Simulation summary

IrNi in No. 59 | AM05 | near-Fermi-level density of states (DOS, window half-width ≈ 0.2 eV) 1.214 states/eV per atom | average band velocity magnitude at E_F 2.878 10⁵ m/s | G_VRH 148.1 GPa | Young's modulus (Voigt–Reuss–Hill average) 382.9 GPa | Poisson's ratio (Voigt–Reuss–Hill average) 0.292 | longitudinal acoustic velocity (polycrystalline average) 5.458 km s⁻¹
NbTi2Mo in No. 225 | r2SCAN | volume 16 Å³ per atom
MgYAlSi2 in No. 156 | HSE03 | near-Fermi-level density of states (DOS, window half-width ≈ 0.2 eV) 0.136 states/eV per atom | G_VRH 51.25 GPa | Young's modulus (Voigt–Reuss–Hill average) 124.8 GPa | elastic stiffness coefficient c11 142.5 GPa | elastic stiffness coefficient c12 48.56 GPa | elastic stiffness coefficient c13 37.66 GPa
zinc blende CdTe, uniaxial strain ∥ [110]: -1.6% | DD-RSH-CAM+SOC | computed smallest direct gap 1.483 eV; vs experiment: unstrained CdTe (F-43m): band gap = 1.4 eV (298 K, direct)
AgAuAl2O4 in No. 187 | SCAN | direction-averaged hole mass m_h (harmonic mean) 0.400 m0
Sc2HfN3 in No. 71 | PET-OMAD-S (machine-learned potential) | G_VRH 176.7 GPa | Young's modulus (Voigt–Reuss–Hill average) 414.4 GPa | Poisson's ratio (Voigt–Reuss–Hill average) 0.173 | longitudinal acoustic velocity (polycrystalline average) 7.616 km s⁻¹ | transverse sound velocity v_t of the polycrystalline aggregate 4.790 km s⁻¹ | Debye temperature derived from elastic moduli 702.5 K
LiAgGa2Se4 in No. 82 | r2SCAN+SOC | direction-averaged hole mass m_h (harmonic mean) 0.420 m0
ZrSiC2 in No. 156, biaxial ε_∥ = -2.4%, (0001) plane | WC | computed band gap 0.4 eV